{"compound": "Fe3Sn2", "space_group": "#166", "method": "SCAN", "mean density of states in a window of roughly ±0.2 eV centred on EF [states/eV per atom]": 0.465, "spin polarization ratio near the Fermi energy [%]": -14.93, "largest single-site spin moment (m_max) [μB]": 2.413, "lab value": "ordered moment 2.02 μB (rhombohedral, for Fe, 4.2 K)"}
{"compound": "KAs2", "space_group": "#227", "method": "LAK", "remark": "doubtful", "mean density of states in a window of roughly ±0.2 eV centred on EF [states/eV per atom]": 0.769}
{"compound": "FeCoCu", "space_group": "#156", "system": "on the lattice of FeCoPt", "method": "WC", "mean density of states in a window of roughly ±0.2 eV centred on EF [states/eV per atom]": 1.185, "average band velocity magnitude at EF [10⁵ m/s]": 2.202, "spin polarization ratio near the Fermi energy [%]": -68.66, "largest single-site spin moment (m_max) [μB]": 2.596}
{"compound": "RhCo3", "space_group": "#187", "method": "GGA-PBEsol", "mean density of states in a window of roughly ±0.2 eV centred on EF [states/eV per atom]": 1.059, "average band velocity magnitude at EF [10⁵ m/s]": 3.147, "spin polarization ratio near the Fermi energy [%]": -38.76, "largest single-site spin moment (m_max) [μB]": 1.823}
{"compound": "ZrRuSi", "space_group": "P-62m", "system": "+3% biaxial strain in the (11-20) plane", "method": "LDA", "mean density of states in a window of roughly ±0.2 eV centred on EF [states/eV per atom]": 0.463}
{"compound": "tetragonal Mn2Sb", "space_group": "P4/nmm", "method": "PW91", "remark": "not the ground state", "mean density of states in a window of roughly ±0.2 eV centred on EF [states/eV per atom]": 0.932, "spin polarization ratio near the Fermi energy [%]": -43.84, "largest single-site spin moment (m_max) [μB]": 3.241, "lab value": "ordered moment 3.87 μB (Cu2Sb type, for Mn, Mn II site)"}
{"compound": "VTiGe2Si2", "space_group": "#22", "system": "on the lattice of HfTiGe2Si2", "method": "GGA-PBEsol", "mean density of states in a window of roughly ±0.2 eV centred on EF [states/eV per atom]": 0.431}
{"compound": "CaZn2Sb2", "space_group": "#164", "system": "+1.5% biaxial strain in the (0001) plane", "method": "GGA-PBE", "mean density of states in a window of roughly ±0.2 eV centred on EF [states/eV per atom]": 0.048, "ΔE vs. the undeformed cell [meV/atom]": 3.399, "average in-plane stress (tensile positive) [GPa]": 1.362}
{"compound": "cubic lanthanum manganite", "method": "GGA-PBE", "mean density of states in a window of roughly ±0.2 eV centred on EF [states/eV per atom]": 0.237, "spin polarization ratio near the Fermi energy [%]": -25.87, "largest single-site spin moment (m_max) [μB]": 3.278, "lab value": "LaMnO3 (orthorhombic, Pnma): ordered moment 3.7 μB (for Mn, 4.2 K)"}
{"compound": "manganese nickel nitride", "space_group": "#123", "system": "+1% uniaxial strain along [110]", "method": "GGA-PBE", "mean density of states in a window of roughly ±0.2 eV centred on EF [states/eV per atom]": 0.831, "spin polarization ratio near the Fermi energy [%]": 57.46, "largest single-site spin moment (m_max) [μB]": 3.017}
{"compound": "In2GaAs2Sb", "space_group": "#156", "system": "+1.8% shear strain between [1-100] and [0001]", "method": "GGA-PBEsol", "mean density of states in a window of roughly ±0.2 eV centred on EF [states/eV per atom]": 0.062, "ΔE vs. the undeformed cell [meV/atom]": 0.647, "shear stress τ [GPa]": 0.406}
{"compound": "ordered Ge0.5Sn0.5HfC", "space_group": "#44", "method": "r²SCAN", "mean density of states in a window of roughly ±0.2 eV centred on EF [states/eV per atom]": 0.238}